First-principles data

When the (101̄0) facet of Cd₃MgZn₂O₆ (No. 157) (film thickness 5.1 Å) is calculated with r2SCAN, the mean NN distance is 1.953 Å, the film thickness (nucleus to nucleus) is 3.587 Å and the minimum interatomic distance is 1.858 Å.